Calculated properties

compound & case & theory & net spin on all the Al atoms [electrons] & net spin on all the Hf atoms [electrons] & net spin on all the N atoms [electrons] & net spin on all the Zn atoms [electrons] \\
\hline
AlN & complex of a substitutional Hf impurity at the Al site and a substitutional Zn impurity at the Al site, charge -1, spin 1/2, about Cs symmetry & r2SCAN on HSE06 geometries & 0.35 & 0.31 & 0.33 & 0.00 \\